{"compound": "Nb3SeS3", "space_group": "P21/m", "method": "r²SCAN", "magnetic moment per atom [μB per atom]": 0.0}
{"compound": "CsCuO", "space_group": "Cmcm", "method": "r²SCAN", "magnetic moment per atom [μB per atom]": 0.0}
{"compound": "LiNi2O4", "space_group": "P4332", "method": "r2SCAN+U", "magnetic moment per atom [μB per atom]": 0.0}
{"compound": "Co3Lu2Si5", "space_group": "C2/c", "method": "r²SCAN", "remark": "the magnetic order is undecided", "magnetic moment per atom [μB per atom]": 0.0}